First-principles data

compound & space group & system & method & remark & quadrupolar coupling constant C$_{Q}$ for nitrogen-14 [MHz] & Voronoi spin population of the atom [electrons] \\
\hline
wurtzite aluminum nitride & - & C$_{\mathrm{N}}$-Li$_{\mathrm{Al}}$ pair, charge 0, spin 1/2, about Cs symmetry, nucleus: N with 1 C at 1.55 Å and 3 Al at 1.87 to 2.04 Å, 1.55 Å from the atom with the most spin & r2SCAN on HSE06 geometries & this charge is never the stable one & 3.85 & 0.085 \\
BN (boron nitride) & #216 & C$_{\mathrm{B}}$-V$_{\mathrm{B}}$ pair, charge -1, spin 1/2, about Cs symmetry, nucleus: N with 3 B at 1.51 to 1.52 Å, with the most spin & r2SCAN on HSE06 geometries & - & 1.88 & 0.592 \\